Within SevenNet-l3i5 (machine-learned potential), ordered Cd0.5Zn0.5O in P3m1 ((10-10) in-plane biaxial strain of -0.75%) is found to have an energy relative to the unstrained cell of 0.700 meV/atom and a mean in-plane stress, positive in tension of -1.013 GPa.